Computed values

formula, symmetry, case, theory, remark, vacuum work function [eV]
Ca6AuSb2, -, "(10-10) film, about 14 Å thick (on the ordered crystal's own axes), with Ba for the outermost Ca", r2SCAN-L, -, 1.9
(100)-oriented CaRh2GaGe surface, "P4/nmm, No. 129", 6.2 Å film, r²SCAN, -, 4.1
Pd3Te2, -, "(010) film, about 11 Å thick, with S for the outermost Te", r²SCAN, -, 5.0
YNb2Ru3, P4/mmm, "(110) surface, 4.4 Å film", HSE, -, 4.0
MgSc2Hf, P4/mmm, "(110) surface, 6.8 Å film", MGGAC, -, 3.4
(11-20)-oriented TiVC surface, "R3m, No. 160", 4.5 Å film, r²SCAN, -, 3.3
(10-10)-oriented AgF surface, "P63/mmc, No. 194", 13.2 Å film, LDA, -, 5.7
(111)-oriented Ca8Rh surface, "Fm-3m, No. 225", 12.7 Å film, GGA-PBEsol, -, 2.8
CuSO4, -, "neutral O vacancy (V(O)) (2-fold site) in a sheet, 24-atom cell", GGA-PBEsol, doubtful, 6.9
(100)-oriented Y2IrNi surface, "P21/m, No. 11", 5.2 Å film, HSE12+SOC, -, 2.7
(110)-oriented MgAuSb surface, "F-43m, No. 216", 6.8 Å film, GGA-PBEsol, -, 4.4
(010)-oriented Y4ZnGa3 surface, "Imm2, No. 44", 8.6 Å film, r²SCAN, -, 3.3
michenerite (PdBiTe), -, "(001)-oriented surface, 10.0 Å film", optB88-vdW, -, 4.5
VTaNbC3, I4mm, "(110) surface, 6.5 Å film", r²SCAN, -, 3.6
(110)-oriented GaAlGe surface, "F-43m, No. 216", 6.6 Å film, HSE, doubtful, 4.3
Ir2NiCu2Al5, Amm2, "(010) surface, 4.2 Å film", r²SCAN, -, 4.9